Computed values

Formula  System  Functional  Remark  Defect charge state with E<sub>F</sub> aligned to the electrode Fermi level [e]  ΔN<sub>Bader</sub> of the electrode due to the defect (positive for electrons gained)  Minimum Hf–Hf separation across the vacancy [angstrom]
V_O in a TiN(001)/a-HfO<sub>2</sub>/TiN(001) stack  3-fold Hf-coordinated site in a-HfO<sub>2</sub>, 7.0 Å from the electrode's outermost plane at interface 1, 8.6×10¹³ cm⁻²  HSE06  one site in one model  0.00  0.01  3.29